We ran HSE06 on r2SCAN+rVV10 geometries on a vacuum-separated HfO₂ (001) slab containing 4 cation planes and constructed from the tetragonal structure (space group P42/nmc) (planes indexed in a 3.6 Å × 3.6 Å × 5.2 Å cell, no surface passivation, after in-plane cell relaxation, using pre-relaxation areas) (remark: not checked against measurements) and found that its bulk energy of the parent phase with respect to monoclinic P21/c bulk is 154.7 meV per cation.